Calculated properties

CsCrP2OS6 (C2, no. 5) | r2SCAN+rVV10 shifted to the HSE06 gap | refractive index at long wavelengths: 2.26 | electronic permittivity: 5.12 | refractive index at 589 nm: 2.46 | birefringence at long wavelengths: 0.245 | birefringence at 589 nm: 0.500 | onset of direct absorption at 1 per μm: 1.36 eV
Y2AgP2O (C2/m, no. 12) | r2SCAN shifted to the HSE06 gap | refractive index at long wavelengths: 3.76 | electronic permittivity: 14.2 | refractive index at 589 nm: 3.81 | birefringence at long wavelengths: 0.560 | birefringence at 589 nm: 0.721 | onset of direct absorption at 1 per μm: 0.43 eV
Tl2TcCl2F4 (C2/m, no. 12) | r2SCAN shifted to the HSE06 gap | refractive index at long wavelengths: 1.90 | electronic permittivity: 3.63 | refractive index at 589 nm: 1.95 | birefringence at long wavelengths: 0.150 | birefringence at 589 nm: 0.176 | Abbe number: 24
K2CeUO6 (Fm-3m, no. 225) | r2SCAN shifted to the HSE06 gap + SOC | refractive index at long wavelengths: 2.01 | electronic permittivity: 4.05 | refractive index at 589 nm: 2.09 | Abbe number: 18 | onset of direct absorption at 1 per μm: 3.79 eV | computed onset above band gap: 0.48 eV
RbLiPtBr6 (P312, no. 149) | r2SCAN+rVV10 shifted to the HSE06 gap | refractive index at long wavelengths: 2.01 | electronic permittivity: 4.04 | refractive index at 589 nm: 2.17 | birefringence at long wavelengths: 0.062 | birefringence at 589 nm: 0.107 | Abbe number: 6.2
RaCa2(CO3)2F2 (Cmcm) | r2SCAN shifted to the HSE06 gap | refractive index at long wavelengths: 1.61 | electronic permittivity: 2.60 | refractive index at 589 nm: 1.62 | birefringence at long wavelengths: 0.118 | birefringence at 589 nm: 0.124 | Abbe number: 74
BiMg2O2(PO4) (Cmcm, no. 63) | r2SCAN shifted to the HSE06 gap | refractive index at long wavelengths: 1.83 | electronic permittivity: 3.35 | refractive index at 589 nm: 1.86 | birefringence at long wavelengths: 0.064 | birefringence at 589 nm: 0.074 | Abbe number: 37
C12H23N2P (Cmc21, no. 36) | r2SCAN+rVV10 shifted to the HSE06 gap | refractive index at long wavelengths: 1.68 | electronic permittivity: 2.82 | refractive index at 589 nm: 1.71 | birefringence at long wavelengths: 0.165 | birefringence at 589 nm: 0.201 | Abbe number: 27